Simulation summary

We ran r2SCAN+rVV10 on a free-standing slab model of the anatase (I41/amd) TiO2 (101) surface containing 6 cation layers (p(2×1), clean surfaces, 1 substitutional Ta at Ti sites with 1 N at O sites per 39 Å² cell, dopants in the surface cation layer) (remark: not checked against measurements) and found that its solution energy (taking up monoclinic TaON and giving off rutile TiO2) is 0.233 eV per Ta and its change in the vacuum level difference across the slab relative to the undoped slab (surface closer to the dopants minus surface farther away) is -0.08 eV.
When a free-standing (001) slab of monoclinic (P21/c) Hf0.5Zr0.5O2 with 6 cation layers (Hf and Zr in alternate planes, 2×1 cell, bare, doped with 1 Ta for Hf and 1 N for O per 53 Å² cell, dopants in the second cation layer at the face with the lower vacuum level before doping) is calculated with PBEsol on r2SCAN+rVV10 geometries (remark: not checked against measurements), the ΔE_sol for host + monoclinic TaON → doped host + monoclinic HfO2 is 0.436 eV per Ta and the dopant-induced change in the vacuum energy difference across the slab (surface with higher E_vac before doping minus the opposite surface) is 0.21 eV.